Relaxed structures from a DFT study of these cases:
- H2 adsorbed on amorphous TiO2 with 4.1 OH per nm², carrying the product of O-H* + RuCp2 → O-Ru(C5H5)* + CpH
- the reaction Ru(C5H5)* + H2 → RuH(C5H5)* + H* (with that H on an atom that held the fragment) on amorphous TiO2 with 4.1 OH per nm², carrying the product of O-H* + RuCp2 → O-Ru(C5H5)* + CpH
- the reaction Ru(C5H5)* + H2 → RuH* + CpH on amorphous TiO2 with 4.1 OH per nm², carrying the product of O-H* + RuCp2 → O-Ru(C5H5)* + CpH

They can include metastable forms and reference structures, such as a clean host or a free molecule. Learned potentials proposed many of the starting structures, and made any amorphous part.

A slab (C5H10O75RuTi36), relaxed in r2SCAN+rVV10 with the first 47 atoms held:
127
Lattice="13 0 0 -6.5 11.2583 0 0 0 27.5" pbc="T T F"
O 7.145 3.862 6
O -3.152 5.491 6.403
O 4.19 3.112 6.476
O 3.922 0.177 6.751
Ti 8.773 4.061 6.781
O -2.293 8.465 6.923
O 9.6 2.466 7.042
Ti 5.65 3.967 7.07
Ti -2.344 6.75 7.476
Ti 3.905 1.723 7.724
O 5.365 5.664 7.66
Ti -2.189 10.043 7.885
O -0.652 6.258 7.987
Ti 9.406 1.253 8.396
O 8.118 4.448 8.43
O 4.618 8.38 8.356
O 4.009 11.092 8.418
O 5.609 2.754 8.466
O 7.615 0.843 8.588
O 2.293 1.978 8.579
O -0.467 9.516 8.633
O -3.709 9.711 8.83
Ti 5.281 6.845 9.042
O 4.681 0.531 9.054
O -3.212 6.684 9.059
O 7.301 7.459 9.077
O 1.489 4.777 9.332
O 6.505 10.214 9.358
Ti 4.756 9.804 9.48
Ti 6.247 1.338 9.596
Ti 8.244 5.801 9.605
Ti 0.102 5.889 9.558
Ti -5.104 9.102 9.731
O 9.808 2.031 9.946
O 3.756 6.204 9.909
Ti 1.299 1.832 10.098
Ti 0.307 9.35 10.187
O 2.165 9.78 10.227
O -0.526 1.768 10.281
O 6.402 5.481 10.282
O 0.693 7.411 10.531
Ti 2.87 4.807 10.566
O -1.097 5.112 10.661
O 4.293 3.589 10.766
O 5.373 8.192 10.752
O -0.17 11.157 10.923
O 1.778 0.325 10.963
O 6.775 2.574 11.075
Ti 10.994 1.437 11.205
O 8.898 5.052 11.158
O 1.802 3.088 11.334
O -1.381 8.981 11.281
O 4.381 10.736 11.27
Ti 5.804 4.265 11.452
O -4.439 8.76 11.466
Ti -2.452 4.954 11.833
Ti 2.666 10.138 11.961
O 1.954 5.504 12.111
O 8.754 0.721 12.159
O 10.672 3.068 12.155
Ti 1.506 7.299 12.297
Ti -2.844 8.579 12.313
O 4.665 5.574 12.376
Ti 5.073 7.493 12.352
O 3.125 8.114 12.36
O 0.928 9.344 12.424
O -2.428 6.773 12.509
Ti -0.738 10.423 12.628
Ti 2.182 0.133 12.737
Ti 7.448 1.852 12.683
O -2.69 10.61 12.719
O 6.801 6.928 12.967
O 11.932 1.236 13.067
Ti 1.897 3.46 13.205
O 6.34 3.9 13.323
O 5.539 8.99 13.363
O 6.242 0.756 13.465
O 2.258 1.703 13.556
O -5.505 10.39 13.734
O -2.165 4.773 13.782
O 0.472 6.888 13.846
Ti -1.431 2.993 13.872
H 0.203 5.96 13.942
Ti 7.361 8.358 13.883
Ti 5.367 10.816 13.902
O 0.293 3.67 13.963
O -3.74 8.178 14.034
O -1.142 9.212 14.02
O 3.446 10.435 13.966
O 8.38 2.6 14.132
Ti 4.803 4.974 14.212
O 3.25 4.091 14.264
Ti -2.898 6.433 14.42
O 4.472 6.732 14.684
H 7.09 0.351 15.004
O 8.549 5.622 15.008
Ti 7.515 4.157 15.058
Ti -0.334 8.276 15.319
O 1.448 8.828 15.32
O 10.781 2.445 15.372
O 7.873 0.324 15.582
O -1.638 6.893 15.562
O 6.798 8.283 15.629
Ti 2.713 10.036 15.616
H -2.628 10.615 15.613
O 5.642 11.053 15.571
O 5.901 4.642 15.697
Ti 9.074 1.865 15.8
Ru -5.437 10.34 16.003
Ti 5.092 7.66 16.14
H 2.461 1.602 16.217
C -3.396 10.705 16.369
O 8.191 3.203 16.541
O 3.941 8.97 16.479
C 2.347 0.634 16.682
H 10.829 0.299 16.763
O 9.853 0.35 16.799
O -0.677 9.128 16.879
H -3.541 8.611 17.168
C -3.858 9.646 17.209
H 5.556 5.719 17.425
H -1.495 9.147 17.382
O 5.218 6.612 17.594
C 1.419 0.288 17.711
C -4.916 10.165 18.04
H 0.667 0.945 18.123
H -5.482 9.611 18.774

A slab (C5H12O75RuTi36), relaxed in r2SCAN+rVV10 with the first 47 atoms held:
129
Lattice="13 0 0 -6.5 11.2583 0 0 0 27.5" pbc="T T F"
O 7.145 3.862 6
O -3.152 5.491 6.403
O 4.19 3.112 6.476
O 3.922 0.177 6.751
Ti 8.773 4.061 6.781
O -2.293 8.465 6.923
O 9.6 2.466 7.042
Ti 5.65 3.967 7.07
Ti -2.344 6.75 7.476
Ti 3.905 1.723 7.724
O 5.365 5.664 7.66
Ti -2.189 10.043 7.885
O -0.652 6.258 7.987
Ti 9.406 1.253 8.396
O 8.118 4.448 8.43
O 4.618 8.38 8.356
O 4.009 11.092 8.418
O 5.609 2.754 8.466
O 7.615 0.843 8.588
O 2.293 1.978 8.579
O -0.467 9.516 8.633
O -3.709 9.711 8.83
Ti 5.281 6.845 9.042
O 4.681 0.531 9.054
O -3.212 6.684 9.059
O 7.301 7.459 9.077
O 1.489 4.777 9.332
O 6.505 10.214 9.358
Ti 4.756 9.804 9.48
Ti 6.247 1.338 9.596
Ti 8.244 5.801 9.605
Ti 0.102 5.889 9.558
Ti -5.104 9.102 9.731
O 9.808 2.031 9.946
O 3.756 6.204 9.909
Ti 1.299 1.832 10.098
Ti 0.307 9.35 10.187
O 2.165 9.78 10.227
O -0.526 1.768 10.281
O 6.402 5.481 10.282
O 0.693 7.411 10.531
Ti 2.87 4.807 10.566
O -1.097 5.112 10.661
O 4.293 3.589 10.766
O 5.373 8.192 10.752
O -0.17 11.157 10.923
O 1.778 0.325 10.963
O 6.772 2.572 11.076
Ti 10.994 1.438 11.205
O 8.897 5.051 11.158
O 1.802 3.09 11.331
O -1.389 8.984 11.264
O 4.382 10.735 11.276
Ti 5.804 4.264 11.452
O -4.424 8.77 11.464
Ti -2.454 4.954 11.833
Ti 2.662 10.141 11.961
O 1.954 5.502 12.112
O 8.751 0.727 12.152
O 10.673 3.069 12.153
Ti 1.509 7.3 12.297
Ti -2.829 8.579 12.323
O 4.669 5.569 12.383
Ti 5.077 7.49 12.352
O 3.125 8.111 12.358
O 0.927 9.345 12.424
O -2.431 6.769 12.516
Ti -0.742 10.427 12.617
Ti 2.175 0.128 12.737
Ti 7.446 1.853 12.685
O -2.688 10.628 12.714
O 6.804 6.936 12.968
O 11.918 1.237 13.073
Ti 1.888 3.462 13.201
O 6.346 3.889 13.324
O 5.517 8.976 13.384
O 6.253 0.743 13.475
O 2.241 1.704 13.548
O -5.525 10.387 13.725
O -2.191 4.764 13.785
Ti -1.439 2.992 13.876
O 0.502 6.904 13.865
Ti 7.357 8.363 13.898
Ti 5.349 10.807 13.894
O 0.282 3.675 13.96
H 0.241 5.975 13.972
O -3.75 8.169 14.041
O -1.179 9.158 13.953
O 3.415 10.432 13.96
O 8.38 2.583 14.143
Ti 4.8 4.963 14.217
O 3.244 4.085 14.263
Ti -2.916 6.426 14.423
O 4.481 6.716 14.699
H 7.096 0.364 14.995
O 8.532 5.615 15.011
Ti 7.51 4.143 15.063
Ti -0.398 8.28 15.31
O 10.783 2.441 15.384
O 1.382 8.868 15.377
O 7.845 0.328 15.619
O -1.636 6.868 15.561
O 6.801 8.297 15.647
Ti 2.699 10.032 15.616
H -2.675 10.877 15.634
O 5.586 11.036 15.568
O 5.893 4.61 15.703
Ti 9.078 1.861 15.81
Ru -5.469 10.386 15.996
Ti 5.094 7.664 16.145
H 2.22 1.745 16.196
C -3.458 10.91 16.378
O 3.91 8.95 16.478
O 8.193 3.195 16.552
C 2.184 0.776 16.669
O 9.834 0.334 16.813
H 10.81 0.275 16.776
O -0.864 9.195 16.806
H -3.37 8.849 17.227
C -3.828 9.826 17.224
H -0.403 9.949 17.184
H 5.56 5.715 17.422
O 5.221 6.609 17.591
C 1.283 0.36 17.698
H 6.06 1.103 17.692
H 5.349 0.943 17.842
C -4.934 10.259 18.038
H 0.473 0.953 18.099
H -5.458 9.664 18.771

A slab (C5H12O75RuTi36), relaxed in r2SCAN+rVV10 with the first 47 atoms held:
129
Lattice="13 0 0 -6.5 11.2583 0 0 0 27.5" pbc="T T F"
O 7.145 3.862 6
O -3.152 5.491 6.403
O 4.19 3.112 6.476
O 3.922 0.177 6.751
Ti 8.773 4.061 6.781
O -2.293 8.465 6.923
O 9.6 2.466 7.042
Ti 5.65 3.967 7.07
Ti -2.344 6.75 7.476
Ti 3.905 1.723 7.724
O 5.365 5.664 7.66
Ti -2.189 10.043 7.885
O -0.652 6.258 7.987
Ti 9.406 1.253 8.396
O 8.118 4.448 8.43
O 4.618 8.38 8.356
O 4.009 11.092 8.418
O 5.609 2.754 8.466
O 7.615 0.843 8.588
O 2.293 1.978 8.579
O -0.467 9.516 8.633
O -3.709 9.711 8.83
Ti 5.281 6.845 9.042
O 4.681 0.531 9.054
O -3.212 6.684 9.059
O 7.301 7.459 9.077
O 1.489 4.777 9.332
O 6.505 10.214 9.358
Ti 4.756 9.804 9.48
Ti 6.247 1.338 9.596
Ti 8.244 5.801 9.605
Ti 0.102 5.889 9.558
Ti -5.104 9.102 9.731
O 9.808 2.031 9.946
O 3.756 6.204 9.909
Ti 1.299 1.832 10.098
Ti 0.307 9.35 10.187
O 2.165 9.78 10.227
O -0.526 1.768 10.281
O 6.402 5.481 10.282
O 0.693 7.411 10.531
Ti 2.87 4.807 10.566
O -1.097 5.112 10.661
O 4.293 3.589 10.766
O 5.373 8.192 10.752
O -0.17 11.157 10.923
O 1.778 0.325 10.963
O 6.772 2.571 11.076
Ti 10.994 1.438 11.205
O 8.897 5.05 11.157
O 1.803 3.089 11.332
O -1.389 8.985 11.261
O 4.382 10.735 11.276
Ti 5.804 4.264 11.452
O -4.424 8.772 11.464
Ti -2.453 4.954 11.833
Ti 2.663 10.142 11.961
O 1.954 5.503 12.112
O 8.751 0.729 12.152
O 10.672 3.069 12.155
Ti 1.51 7.3 12.296
Ti -2.829 8.581 12.322
O 4.67 5.569 12.382
Ti 5.077 7.49 12.352
O 3.124 8.112 12.358
O 0.926 9.345 12.424
O -2.431 6.77 12.514
Ti -0.741 10.426 12.616
Ti 2.175 0.126 12.736
Ti 7.445 1.852 12.687
O -2.687 10.628 12.712
O 6.804 6.936 12.965
O 11.92 1.236 13.072
Ti 1.889 3.457 13.202
O 6.343 3.887 13.324
O 5.517 8.976 13.386
O 6.254 0.741 13.477
O 2.242 1.7 13.55
O -5.523 10.385 13.728
O -2.183 4.766 13.785
Ti -1.438 2.992 13.876
O 0.505 6.904 13.867
Ti 7.356 8.361 13.901
O -1.183 9.153 13.947
Ti 5.349 10.807 13.894
O 0.285 3.671 13.962
H 0.244 5.974 13.974
O -3.751 8.17 14.04
O 3.414 10.434 13.958
O 8.376 2.582 14.146
Ti 4.8 4.963 14.216
O 3.245 4.083 14.262
Ti -2.913 6.428 14.419
O 4.474 6.718 14.693
H 7.097 0.365 14.997
O 8.531 5.614 14.989
Ti 7.51 4.146 15.063
Ti -0.397 8.279 15.305
O 10.781 2.441 15.383
O 1.38 8.873 15.379
O 7.842 0.331 15.626
O -1.637 6.87 15.562
O 6.798 8.29 15.649
Ti 2.699 10.038 15.615
H -2.684 10.918 15.642
O 5.584 11.033 15.568
O 5.894 4.621 15.701
Ti 9.076 1.866 15.814
Ru -5.472 10.381 16
Ti 5.087 7.664 16.139
H 2.177 1.754 16.23
C -3.467 10.93 16.388
O 3.906 8.952 16.476
O 8.2 3.207 16.553
C 2.155 0.777 16.689
O 9.835 0.337 16.814
H 10.811 0.278 16.773
O -0.858 9.196 16.805
H -3.346 8.861 17.211
C -3.818 9.83 17.22
H -0.342 9.901 17.206
H 5.555 5.721 17.43
O 5.213 6.614 17.591
C 1.263 0.335 17.716
H 8.022 6.679 17.856
H 8.62 6.276 18.039
C -4.929 10.236 18.041
H 0.445 0.91 18.127
H -5.445 9.623 18.764

A slab (C5H10O75RuTi36), relaxed in r2SCAN+rVV10 with the first 47 atoms held:
127
Lattice="13 0 0 -6.5 11.2583 0 0 0 27.5" pbc="T T F"
O 7.145 3.862 6
O -3.152 5.491 6.403
O 4.19 3.112 6.476
O 3.922 0.177 6.751
Ti 8.773 4.061 6.781
O -2.293 8.465 6.923
O 9.6 2.466 7.042
Ti 5.65 3.967 7.07
Ti -2.344 6.75 7.476
Ti 3.905 1.723 7.724
O 5.365 5.664 7.66
Ti -2.189 10.043 7.885
O -0.652 6.258 7.987
Ti 9.406 1.253 8.396
O 8.118 4.448 8.43
O 4.618 8.38 8.356
O 4.009 11.092 8.418
O 5.609 2.754 8.466
O 7.615 0.843 8.588
O 2.293 1.978 8.579
O -0.467 9.516 8.633
O -3.709 9.711 8.83
Ti 5.281 6.845 9.042
O 4.681 0.531 9.054
O -3.212 6.684 9.059
O 7.301 7.459 9.077
O 1.489 4.777 9.332
O 6.505 10.214 9.358
Ti 4.756 9.804 9.48
Ti 6.247 1.338 9.596
Ti 8.244 5.801 9.605
Ti 0.102 5.889 9.558
Ti -5.104 9.102 9.731
O 9.808 2.031 9.946
O 3.756 6.204 9.909
Ti 1.299 1.832 10.098
Ti 0.307 9.35 10.187
O 2.165 9.78 10.227
O -0.526 1.768 10.281
O 6.402 5.481 10.282
O 0.693 7.411 10.531
Ti 2.87 4.807 10.566
O -1.097 5.112 10.661
O 4.293 3.589 10.766
O 5.373 8.192 10.752
O -0.17 11.157 10.923
O 1.778 0.325 10.963
O 6.779 2.569 11.075
Ti 10.992 1.434 11.209
O 8.898 5.055 11.161
O -1.384 8.984 11.281
O 4.383 10.729 11.278
O 1.812 3.072 11.353
Ti 5.81 4.256 11.445
O -4.385 8.719 11.42
Ti -2.456 4.959 11.839
Ti 2.663 10.138 11.964
O 10.683 3.073 12.144
O 1.957 5.516 12.099
O 8.758 0.725 12.161
Ti 1.498 7.292 12.299
Ti -2.836 8.577 12.328
O 4.685 5.571 12.38
Ti 5.055 7.493 12.351
O 3.116 8.113 12.35
O 0.924 9.352 12.429
O -2.429 6.772 12.539
Ti -0.745 10.424 12.625
Ti 2.151 0.103 12.724
Ti 7.451 1.852 12.691
O -2.701 10.611 12.733
O 6.805 6.958 12.987
O 11.891 1.227 13.09
Ti 1.862 3.389 13.221
O 6.348 3.883 13.32
O 6.25 0.75 13.47
O 5.444 8.932 13.456
O -5.592 10.309 13.501
O 2.12 1.643 13.635
O -2.24 4.753 13.796
Ti -1.455 2.991 13.879
O 0.252 3.703 13.947
O 0.469 6.878 13.854
Ti 7.314 8.358 13.949
Ti 5.392 10.788 13.909
H 0.22 5.944 13.954
O -1.172 9.18 13.993
O 3.441 10.446 13.991
O 8.388 2.595 14.144
O -3.787 8.18 14.057
O 3.256 4.01 14.226
Ti 4.786 4.928 14.201
Ti -2.934 6.429 14.433
O 4.383 6.661 14.695
H 7.085 0.352 15.035
O 8.509 5.63 15.039
Ti 7.506 4.148 15.07
Ti -0.364 8.267 15.306
O 1.41 8.843 15.327
O 10.791 2.436 15.398
O 7.868 0.328 15.612
O -1.66 6.877 15.564
Ti 2.694 10.035 15.618
O 5.755 10.976 15.574
O 5.879 4.617 15.694
O 6.709 8.217 15.705
H -3.066 10.206 15.723
Ti 9.08 1.865 15.809
Ti 4.988 7.574 16.156
H 2.199 1.255 16.416
O 3.912 8.948 16.493
O 8.193 3.201 16.552
Ru -5.741 10.059 16.622
C -3.679 10.36 16.601
O 9.868 0.337 16.796
H 10.841 0.299 16.793
O -0.749 9.12 16.861
C 2.168 0.333 16.978
H -1.563 9.056 17.367
H 5.419 5.64 17.455
O 5.07 6.531 17.619
H -3.688 8.326 17.566
C -3.982 9.367 17.593
C 1.428 0.086 18.166
C -4.874 9.961 18.534
H 0.802 0.795 18.686
H -5.333 9.459 19.373

A slab (C5H12O75RuTi36), relaxed in r2SCAN+rVV10 with the first 47 atoms held:
129
Lattice="13 0 0 -6.5 11.2583 0 0 0 27.5" pbc="T T F"
O 7.145 3.862 6
O -3.152 5.491 6.403
O 4.19 3.112 6.476
O 3.922 0.177 6.751
Ti 8.773 4.061 6.781
O -2.293 8.465 6.923
O 9.6 2.466 7.042
Ti 5.65 3.967 7.07
Ti -2.344 6.75 7.476
Ti 3.905 1.723 7.724
O 5.365 5.664 7.66
Ti -2.189 10.043 7.885
O -0.652 6.258 7.987
Ti 9.406 1.253 8.396
O 8.118 4.448 8.43
O 4.618 8.38 8.356
O 4.009 11.092 8.418
O 5.609 2.754 8.466
O 7.615 0.843 8.588
O 2.293 1.978 8.579
O -0.467 9.516 8.633
O -3.709 9.711 8.83
Ti 5.281 6.845 9.042
O 4.681 0.531 9.054
O -3.212 6.684 9.059
O 7.301 7.459 9.077
O 1.489 4.777 9.332
O 6.505 10.214 9.358
Ti 4.756 9.804 9.48
Ti 6.247 1.338 9.596
Ti 8.244 5.801 9.605
Ti 0.102 5.889 9.558
Ti -5.104 9.102 9.731
O 9.808 2.031 9.946
O 3.756 6.204 9.909
Ti 1.299 1.832 10.098
Ti 0.307 9.35 10.187
O 2.165 9.78 10.227
O -0.526 1.768 10.281
O 6.402 5.481 10.282
O 0.693 7.411 10.531
Ti 2.87 4.807 10.566
O -1.097 5.112 10.661
O 4.293 3.589 10.766
O 5.373 8.192 10.752
O -0.17 11.157 10.923
O 1.778 0.325 10.963
O 6.772 2.571 11.076
Ti 10.994 1.438 11.205
O 8.896 5.05 11.157
O 1.802 3.09 11.331
O -1.388 8.984 11.262
O 4.382 10.735 11.277
Ti 5.804 4.264 11.452
O -4.424 8.771 11.465
Ti -2.454 4.954 11.833
Ti 2.662 10.141 11.961
O 1.954 5.502 12.112
O 8.751 0.728 12.152
O 10.674 3.069 12.153
Ti 1.509 7.3 12.297
Ti -2.829 8.58 12.324
O 4.67 5.568 12.384
Ti 5.078 7.489 12.352
O 3.124 8.11 12.359
O 0.927 9.346 12.424
O -2.432 6.769 12.517
Ti -0.742 10.427 12.616
Ti 2.176 0.128 12.736
Ti 7.446 1.853 12.686
O -2.687 10.628 12.713
O 6.805 6.936 12.967
O 11.917 1.237 13.073
Ti 1.887 3.462 13.2
O 6.346 3.889 13.324
O 5.517 8.976 13.383
O 6.254 0.742 13.476
O 2.241 1.704 13.547
O -5.525 10.389 13.725
O -2.193 4.763 13.786
Ti -1.44 2.992 13.876
O 0.503 6.904 13.865
Ti 7.356 8.364 13.899
O -1.182 9.155 13.949
Ti 5.347 10.806 13.893
O 0.282 3.675 13.959
H 0.242 5.974 13.973
O -3.752 8.169 14.041
O 3.413 10.431 13.959
O 8.38 2.584 14.144
Ti 4.801 4.961 14.218
O 3.243 4.085 14.262
Ti -2.917 6.426 14.424
O 4.483 6.715 14.7
H 7.098 0.365 14.992
O 8.531 5.614 15.012
Ti 7.51 4.141 15.065
Ti -0.401 8.281 15.309
O 10.784 2.44 15.385
O 1.378 8.871 15.379
O 7.845 0.329 15.618
O -1.637 6.867 15.561
O 6.801 8.299 15.647
Ti 2.698 10.032 15.616
H -2.675 10.884 15.636
O 5.581 11.031 15.568
O 5.892 4.606 15.704
Ti 9.079 1.861 15.81
Ru -5.471 10.391 15.993
Ti 5.095 7.664 16.144
H 2.216 1.752 16.188
C -3.46 10.918 16.378
O 3.906 8.948 16.478
O 8.193 3.194 16.553
C 2.178 0.783 16.662
O 9.833 0.333 16.813
H 10.81 0.272 16.774
O -0.87 9.2 16.802
H -3.373 8.86 17.233
C -3.832 9.836 17.225
H -0.412 9.958 17.175
H 5.563 5.715 17.421
H 5.962 1.206 17.531
O 5.224 6.609 17.59
C 1.276 0.37 17.692
H 5.273 0.985 17.704
C -4.938 10.271 18.038
H 0.466 0.963 18.09
H -5.464 9.678 18.77

A slab (C5H12O75RuTi36), relaxed in r2SCAN+rVV10 with the first 47 atoms held:
129
Lattice="13 0 0 -6.5 11.2583 0 0 0 27.5" pbc="T T F"
O 7.145 3.862 6
O -3.152 5.491 6.403
O 4.19 3.112 6.476
O 3.922 0.177 6.751
Ti 8.773 4.061 6.781
O -2.293 8.465 6.923
O 9.6 2.466 7.042
Ti 5.65 3.967 7.07
Ti -2.344 6.75 7.476
Ti 3.905 1.723 7.724
O 5.365 5.664 7.66
Ti -2.189 10.043 7.885
O -0.652 6.258 7.987
Ti 9.406 1.253 8.396
O 8.118 4.448 8.43
O 4.618 8.38 8.356
O 4.009 11.092 8.418
O 5.609 2.754 8.466
O 7.615 0.843 8.588
O 2.293 1.978 8.579
O -0.467 9.516 8.633
O -3.709 9.711 8.83
Ti 5.281 6.845 9.042
O 4.681 0.531 9.054
O -3.212 6.684 9.059
O 7.301 7.459 9.077
O 1.489 4.777 9.332
O 6.505 10.214 9.358
Ti 4.756 9.804 9.48
Ti 6.247 1.338 9.596
Ti 8.244 5.801 9.605
Ti 0.102 5.889 9.558
Ti -5.104 9.102 9.731
O 9.808 2.031 9.946
O 3.756 6.204 9.909
Ti 1.299 1.832 10.098
Ti 0.307 9.35 10.187
O 2.165 9.78 10.227
O -0.526 1.768 10.281
O 6.402 5.481 10.282
O 0.693 7.411 10.531
Ti 2.87 4.807 10.566
O -1.097 5.112 10.661
O 4.293 3.589 10.766
O 5.373 8.192 10.752
O -0.17 11.157 10.923
O 1.778 0.325 10.963
O 6.775 2.575 11.075
Ti 10.994 1.438 11.205
O 8.898 5.054 11.158
O 1.803 3.088 11.334
O -1.378 8.98 11.285
O 4.381 10.737 11.271
Ti 5.804 4.264 11.452
O -4.44 8.755 11.465
Ti -2.451 4.955 11.834
Ti 2.663 10.143 11.962
O 1.956 5.502 12.113
O 8.753 0.724 12.16
O 10.673 3.069 12.156
Ti 1.507 7.3 12.297
Ti -2.846 8.578 12.311
O 4.667 5.572 12.377
Ti 5.072 7.493 12.351
O 3.125 8.111 12.359
O 0.929 9.344 12.425
O -2.425 6.774 12.509
Ti -0.739 10.423 12.628
Ti 2.183 0.133 12.737
Ti 7.447 1.858 12.686
O -2.691 10.606 12.722
O 6.802 6.926 12.966
O 11.932 1.236 13.067
Ti 1.9 3.462 13.204
O 6.343 3.896 13.323
O 5.539 8.986 13.364
O 6.242 0.759 13.462
O 2.261 1.704 13.555
O -5.506 10.389 13.731
O -2.159 4.775 13.782
O 0.475 6.893 13.849
Ti -1.429 2.993 13.872
H 0.205 5.965 13.945
Ti 7.361 8.356 13.881
Ti 5.365 10.814 13.898
O 0.296 3.669 13.962
O -3.737 8.179 14.032
O -1.136 9.221 14.028
O 3.445 10.432 13.963
O 8.383 2.602 14.135
Ti 4.807 4.973 14.212
O 3.255 4.088 14.268
Ti -2.893 6.434 14.42
O 4.471 6.729 14.686
H 7.1 0.354 14.995
O 8.554 5.623 15.005
Ti 7.521 4.157 15.061
Ti -0.332 8.28 15.325
O 1.45 8.83 15.33
O 10.786 2.445 15.373
O 7.881 0.324 15.576
O -1.635 6.896 15.564
O 6.8 8.278 15.628
Ti 2.718 10.036 15.616
H -2.637 10.595 15.621
O 5.633 11.05 15.568
O 5.906 4.646 15.697
Ti 9.079 1.867 15.803
Ru -5.448 10.336 16.003
Ti 5.094 7.657 16.141
H 2.461 1.592 16.197
C -3.405 10.695 16.374
H 5.478 1.388 16.544
H 5.303 2.111 16.5
O 8.203 3.21 16.543
O 3.945 8.969 16.48
C 2.34 0.63 16.672
H 10.83 0.298 16.767
O 9.854 0.351 16.802
O -0.685 9.136 16.883
H -3.564 8.611 17.192
C -3.876 9.646 17.221
H 5.563 5.721 17.433
H -1.501 9.135 17.39
O 5.219 6.613 17.599
C 1.406 0.299 17.7
C -4.937 10.178 18.044
H 0.655 0.963 18.102
H -5.507 9.633 18.781

A slab (C5H10O75RuTi36), relaxed in r2SCAN+rVV10 with the first 47 atoms held:
127
Lattice="13 0 0 -6.5 11.2583 0 0 0 27.5" pbc="T T F"
O 7.145 3.862 6
O -3.152 5.491 6.403
O 4.19 3.112 6.476
O 3.922 0.177 6.751
Ti 8.773 4.061 6.781
O -2.293 8.465 6.923
O 9.6 2.466 7.042
Ti 5.65 3.967 7.07
Ti -2.344 6.75 7.476
Ti 3.905 1.723 7.724
O 5.365 5.664 7.66
Ti -2.189 10.043 7.885
O -0.652 6.258 7.987
Ti 9.406 1.253 8.396
O 8.118 4.448 8.43
O 4.618 8.38 8.356
O 4.009 11.092 8.418
O 5.609 2.754 8.466
O 7.615 0.843 8.588
O 2.293 1.978 8.579
O -0.467 9.516 8.633
O -3.709 9.711 8.83
Ti 5.281 6.845 9.042
O 4.681 0.531 9.054
O -3.212 6.684 9.059
O 7.301 7.459 9.077
O 1.489 4.777 9.332
O 6.505 10.214 9.358
Ti 4.756 9.804 9.48
Ti 6.247 1.338 9.596
Ti 8.244 5.801 9.605
Ti 0.102 5.889 9.558
Ti -5.104 9.102 9.731
O 9.808 2.031 9.946
O 3.756 6.204 9.909
Ti 1.299 1.832 10.098
Ti 0.307 9.35 10.187
O 2.165 9.78 10.227
O -0.526 1.768 10.281
O 6.402 5.481 10.282
O 0.693 7.411 10.531
Ti 2.87 4.807 10.566
O -1.097 5.112 10.661
O 4.293 3.589 10.766
O 5.373 8.192 10.752
O -0.17 11.157 10.923
O 1.778 0.325 10.963
O 6.776 2.57 11.069
Ti 10.994 1.436 11.202
O 8.897 5.052 11.158
O 1.797 3.101 11.315
O -1.378 8.978 11.293
O 4.388 10.727 11.283
Ti 5.808 4.259 11.446
O -4.413 8.765 11.444
Ti -2.453 4.954 11.833
Ti 2.663 10.147 11.957
O 1.96 5.5 12.122
O 8.751 0.725 12.153
O 10.672 3.069 12.15
Ti 1.517 7.305 12.296
Ti -2.856 8.58 12.326
O 4.685 5.579 12.371
Ti 5.086 7.499 12.366
O 3.132 8.118 12.354
O 0.936 9.34 12.432
O -2.441 6.774 12.522
Ti -0.737 10.408 12.626
Ti 2.18 0.113 12.738
Ti 7.436 1.85 12.685
O -2.688 10.603 12.721
O 6.812 6.949 12.991
O 11.909 1.227 13.059
Ti 1.878 3.479 13.184
O 6.346 3.875 13.316
O 6.246 0.744 13.472
O 2.229 1.716 13.49
O 5.499 8.946 13.478
O -5.565 10.381 13.699
O -2.173 4.769 13.779
Ti -1.444 2.992 13.874
O 0.502 6.917 13.863
Ti 5.346 10.811 13.893
O 0.277 3.662 13.963
H 0.232 5.989 13.965
Ti 7.315 8.313 14.034
O -1.138 9.209 14.023
O 3.428 10.453 13.981
O 8.372 2.577 14.143
O -3.767 8.179 14.055
Ti 4.785 4.955 14.2
O 3.251 4.045 14.258
Ti -2.91 6.428 14.421
O 4.371 6.684 14.669
H 7.099 0.348 15.004
O 8.552 5.591 14.994
Ti 7.501 4.145 15.057
Ti -0.375 8.271 15.346
O 10.769 2.446 15.379
O 1.414 8.835 15.432
H -2.368 11.127 15.4
O 5.713 11.148 15.545
O 7.846 0.315 15.63
O -1.631 6.867 15.558
Ti 2.716 10.023 15.633
O 5.89 4.659 15.685
O 6.763 7.965 15.705
Ru -5.258 11.054 15.731
Ti 9.066 1.86 15.806
H 2.826 2.113 16.144
C -3.151 11.195 16.141
Ti 5.023 7.544 16.156
O 4 8.99 16.427
C 2.658 1.122 16.543
O 8.173 3.192 16.546
H -3.46 9.061 16.723
O 9.856 0.334 16.801
H 10.831 0.297 16.784
C -3.733 10.098 16.836
O -0.833 9.132 16.878
H -0.337 9.848 17.283
C 1.689 0.768 17.549
H 5.342 5.64 17.553
O 4.947 6.52 17.635
C -4.748 10.614 17.721
H 1.014 1.446 18.048
H -5.379 10.018 18.363
